DFT results

## WF₆ on the fluorinated hexagonal La₂O₃(0001) surface (F coverage 15.0 per nm²), coverage 0.83 per nm², intact
r²SCAN+rVV10 results
remark: one of several forms of this termination; the surface is metastable, as it has a lower form
d_min(F_ads-La_surf): 2.68 Å
d_min(W_ads-F_surf): 2.08 Å
largest change in W–F bond distance upon adsorption: 0.074 Å

## hydroxylated monoclinic HfO2(-111), with 2.3 terminal OH and 2.3 bridging OH per nm², surface O atom (bonded to 2 H and Hf; donating an H bond to O; 0.1 Å above the adsorbate-free surface's top heavy atom) beside intact adsorbed SnCl4, coverage 0.76 per nm²
r²SCAN on r²SCAN+rVV10 geometries results
remark: a bond of the surface opens
net Bader charge of the oxygen atom in the ground state: -1.35 e
q_Bader(O) with the core hole (hole charge included): -0.88 e

## rutile SnO₂ [No. 136], Al_Sn–Sb_Sn complex, charge +1, spin 1/2, about C1 symmetry, nucleus: Sn with 6 O at 2.03 to 2.22 Å, 2.22 Å from the atom with the most spin, the lower in isotropic coupling's size of 2 such
r²SCAN on HSE06 geometries results
remark: the isotropic part lacks core polarization
isotropic ¹¹⁹Sn hyperfine coupling constant A_iso: 122 MHz
A_dip(¹¹⁹Sn) (A∥ = A_iso + 2A_dip): 5.92 MHz

## zinc-blende GaP, Mo_Ga, net spin 1 μB at charge 0 and 0 μB at charge -1
hybrid DFT (HSE06) results
remark: such barriers missed their lab check, and real ones can be far lower
electron capture barrier Eb (classical, CCD, initial charge state q = 0): 1.50 eV
Marcus activation energy for electron capture by the defect in charge state 0: 1.50 eV

## interstitial oxygen near the interface between amorphous HfO₂ and the underlying amorphous In₃GaZn₂O₈, 5.9 Å into the amorphous HfO2 from interface 1, bonded to 2 Hf + 1 O at charge +2, bonded to 3 Hf at charge -2
DFT (r2SCAN) results
remark: one site in one model; includes a wider rearrangement of the stack; the defect moves or rebonds away from this site; not converged with the cell's size; its depth differs with its charge; the same calculation in HSE06 missed its lab check
effective Hubbard correlation energy U of the defect at charge -1: -0.41 eV

## Pd₂Al₃(112̄0) slab [No. 164], D513 structure, 16.9 Å slab, relaxed in the 1×1 cell, cut between atomic planes 2.11 Å apart, with Pd and Al outermost on both sides
DFT (r2SCAN) results
work function Φ: 4.76 eV

## unpassivated Al(111) surface, reaction Cl* + H* → HCl (ligand's removal by adsorbed hydrogen; following HCl → Cl* + H*), 1.10 nm² cell
RPBE//r²SCAN+rVV10 results
remark: not checked against measurements
reaction energy to the separated products: 0.70 eV
E_rxn, adsorbed final state, no desorption: 0.71 eV
E_des of the gaseous product: -0.01 eV

## clean (010)-oriented α-MoO₃ slab, ligand transfer O* + CH3COCl → O-CO(CH3)* + Cl*, which hands Cl to a top Mo atom (originally bonded to 6 O), 1.29 nm² cell
transition-state theory on RPBE//r²SCAN+rVV10 results
remark: not checked against measurements; the slab may be too thin
log10 r (r in s⁻¹ per free site) from the gas phase at 1 Torr, 150 °C: -24.1
log10 r (r in s⁻¹ per free site) from the gas phase at 1 Torr, 250 °C: -19.3
log10 r (r in s⁻¹ per free site) from the gas phase at 1 Torr, 350 °C: -16.1

## α-Al₂O₃, Y_Al–Y_Al complex, charge -1, spin 1/2, about C1 symmetry, nucleus: Al with 6 O at 1.79 to 2.05 Å, 4.91 Å from the atom with the most spin
hybrid DFT (HSE06) results
²⁷Al CQ: -12.2 MHz
η_EFG: 0.16
atomic spin population (Voronoi partitioning): 0.009 electrons
s-orbital spin population in the atom's PAW sphere: 0.005 electrons
l = 1 component of the spin population in the atom's PAW sphere: 0.004 electrons
d-projected spin magnetization within the atom's PAW sphere: 0.001 electrons

## uncovered (111) face of copper, N atom (bonded to 2 C and Zr; N-C 1.44 to 1.45 Å, N-Zr 2.05 Å) of intact adsorbed Zr(NMe2)4, coverage 0.67 per nm²
r²SCAN ΔSCF on r²SCAN+rVV10 geometries results
remark: not checked against measurements
N 1s XPS chemical shift vs. N bonded to 2 C and Zr in gas-phase Zr[N(CH3)2]4 (adsorbate-free surface work function added): -0.07 eV
initial-state part of the N 1s shift (relative to N bonded to 2 C and Zr in gaseous Zr(NMe2)4, after adding the adsorbate-free surface's work function): 1.96 eV
final-state (screening) part of the N 1s shift (relative to N bonded to 2 C and Zr in gaseous Zr(NMe2)4, after adding the adsorbate-free surface's work function): -2.03 eV

## ZnO (space group P63mc) with 1.39% V occupancy of the Zn sites (5.9×10²⁰ V atoms per cm³), periodic array of neutral dopants, at the undoped r2SCAN lattice, no spin-orbit coupling
TASK on r²SCAN geometries results
remark: the same calculation in HSE06 missed its lab check
Burstein–Moss shift ΔEBM (undoped host, rigid bands, same electron concentration): 0.882 eV
rigid-band electron optical effective mass of the undoped host at equal carrier density: 0.398 m_e
unscreened plasma energy of the undoped host in the rigid-band approximation at the same electron concentration: 1.43 eV

## amorphous In-Ga-Zn oxide (In:Ga:Zn = 1:4:1), In atom (bonded to 5 O; 3.09 Å from the defect) at interstitial H (charge -1; as H on metal; nearest metals Ga at 1.6 Å, Zn at 1.8 Å, Ga at 2.8 Å, Ga at 2.9 Å and In at 3.1 Å)
LAK on r²SCAN geometries results
remark: such values missed their lab check, which had only other elements; a learned potential made the glass; usually not the lowest form at this charge; includes a lasting rearrangement of the glass; the sign means little, as η is near 1
indium-115 quadrupolar coupling C_Q: 129 MHz

## clean (100) surface of CoO, reaction Co* + 2 CF3COOH(g) → Co vacancy holding 2 H + Co(CF3COO)2(g) at a top Co atom (originally bonded to 5 O), 1.42 nm² cell
RPBE//r²SCAN+rVV10 results
remark: r2SCAN+rVV10 missed its lab check on which materials etch; a structure isn't fully relaxed; its electronic state is in doubt
overall energy of reaction per atom etched: 0.04 eV

## cubic Y₂O₃ [No. 206], Cl_O, charge 0, spin 1/2, about C1 symmetry, nucleus: Y with 6 O at 2.24 to 2.38 Å, 3.65 Å from the atom with the most spin
hybrid DFT (HSE06) results
atomic spin population (Voronoi partitioning): 0.112 electrons
s-orbital spin population in the atom's PAW sphere: 0.004 electrons
l = 1 component of the spin population in the atom's PAW sphere: 0.018 electrons
d-projected spin magnetization within the atom's PAW sphere: 0.052 electrons
f-orbital spin population in the atom's PAW sphere: 0.004 electrons

## R3m-structured InGaZnO₄ with 4.9×10²⁰ Sb atoms per cubic centimeter in place of 4% of its Zn atoms, crystal with Ga and Zn in separate layers, periodic array of neutral dopants, at the undoped r2SCAN lattice, site symmetry m, no spin-orbit coupling
DFT (r2SCAN) results
remark: not checked against measurements
calculated Ē(Sb s, gap) − EV: 1.22 eV
calculated low-energy edge of the Sb s gap level, E − EV: 1.17 eV
calculated upper band edge of the Sb s-derived gap state, measured from the VBM: 1.25 eV
occupation of the in-gap Sb s state: 100 %
Sb localization of the in-gap Sb-s level: 28 %

## SiH₃CH₃* → SiH₂CH₃* + H* elementary reaction on Si-terminated PtSi ((011) facet, axes b < a < c) with an F precoverage of 5.1 per nm², 1.58 nm² cell
harmonic transition-state theory on optB88-vdW//rev-vdW-DF2 results
remark: the same calculation in rev-vdW-DF2 missed its lab check on clean surfaces' barriers
lg(k_rev/s⁻¹) at 300 °C, site-normalised, unit coverages: 10.0

## pristine Si₀.₅Ge₀.₅(100) with buckled dimers in a p(2×2) arrangement, surface Ge atom (bonded to Si and 2 Ge, and to Mo of the adsorbate; 0.5 Å below the adsorbate-free surface's top heavy atom) beside reacted Mo(CO)6 (split into C5MoO5 (on Ge and Si) and CO (on Si)), coverage 0.82 per nm²
r²SCAN on r²SCAN+rVV10 geometries results
remark: one random arrangement of the alloy; other products may be lower
net Bader charge of the germanium atom in the ground state: -0.15 e
q_Bader(Ge) with the core hole (hole charge included): -0.56 e

## amorphous SiO₂ with 4.1 F atoms/nm², band of the Si-F stretch of F bonded to Si (4 modes per cell), 1.5 nm² cell
DFT (PBEsol) results
remark: one small patch, and a learned potential made the glass
avg. bond length (stretching bonds): 1.581 Å

## In-Zn-O in the amorphous phase (In:Zn at. ratio 2:1), H atom (of a hydroxyl; nearest O at 0.965 and 2.47 Å; its O has Zn at 2.01 Å (which has 5 O), Zn at 2.15 Å (5 O), In at 2.19 Å (6 O)) at interstitial H (charge -1; as a hydroxyl; nearest metals Zn at 2.4 Å, In at 2.5 Å, Zn at 2.8 Å, Zn at 2.8 Å and Zn at 2.9 Å)
LAK on r²SCAN geometries results
remark: such values missed their lab check, which had only other elements; a learned potential made the glass; it may ionize in a larger cell; metals trap two of the electrons, and in HSE06 such forms are almost never as stable as charge +1; includes a lasting rearrangement of the glass
²H quadrupolar coupling constant (C_Q): 0.307 MHz
quadrupolar asymmetry: 0.04

## zinc-blende InP, Ni_In, in its lowest form at each charge
DFT (r2SCAN) results
trace of the relaxation volume tensor for q = -1, EF at the VBM: -19.5 Å^3
ΔV_rel (q = -1, EF = EC): -33.2 Å^3
strain derivative of the defect formation energy, dE_f/dε, for biaxial tension in the (001) plane, q = -1, EF at the VBM: 75 meV/%
strain derivative of the defect formation energy for uniaxial stress along [110] (tensile strain positive), charge state -1, EF at the VBM, minimum over defect orientations: 23 meV/%
maximum strain derivative of the defect formation energy over orientations, uniaxial tension along [110], charge state -1, Fermi level at the VBM: 52 meV/%

## amorphous In-Ga-Zn oxide (In:Ga:Zn = 2:3:1), Zn atom (bonded to 4 O at 1.90 to 2.15 Å), defect-free, quenched sample 8
HSE06 on r²SCAN geometries results
remark: such values missed their lab check; a learned potential made the glass
⁶⁷Zn C_Q: 31.7 MHz

## reaction Ni(Me-amd)2(g) + 15 O3(g) → Ni(s) + 4 CO2(g) + 4 HCN(g) + 15 O2(g) + 7 H2O(g), Me-amd: N,N'-dimethylacetamidinate
optB88-vdW//rev-vdW-DF2 results
remark: this method missed its lab check, putting depositions too far uphill
reaction energy without zero-point or thermal corrections: -46.57 eV
ΔrG at 200 °C, pi = 1 bar for every gas: -56.59 eV
ΔrG at 300 °C, pi = 1 bar for every gas: -58.64 eV
ΔrG at 400 °C, pi = 1 bar for every gas: -60.65 eV

## zircon (ZrSiO₄), La_Zr–Hᵢ complex, charge +1, spin 1/2, about C1 symmetry, nucleus: Zr with 8 O at 2.06 to 2.30 Å, 2.22 Å from the atom with the most spin
hybrid DFT (HSE06) results
remark: this charge is never the stable one
quadrupolar coupling constant of ⁹¹Zr: -22.9 MHz
η_EFG: 0.29
atomic spin population (Voronoi partitioning): -0.014 electrons
s-orbital spin population in the atom's PAW sphere: -0.002 electrons
l = 1 component of the spin population in the atom's PAW sphere: -0.001 electrons
d-projected spin magnetization within the atom's PAW sphere: -0.009 electrons

## amorphous InGaZnO_x (In/Ga/Zn molar ratio 4/1/1), O atom (bonded to 4 In; 3.96 Å from the defect) at interstitial H (charge -1; as a hydroxyl; nearest metals In at 2.6 Å, In at 2.7 Å, In at 2.7 Å, In at 2.7 Å and In at 2.7 Å)
DFT (r2SCAN) results
remark: not checked against measurements; a learned potential made the glass; the structure isn't a minimum in HSE06; it may ionize in a larger cell; metals trap two of the electrons, and in HSE06 such forms are almost never as stable as charge +1; without the cell's charged background, about 0.2 eV higher per unit of positive charge; with the core hole its sign may differ
O 1s binding energy shift in the initial-state approximation, relative to the O mean in the pristine film: 0.60 eV
defect-induced initial-state shift in the O 1s binding energy of the same atom: 0.26 eV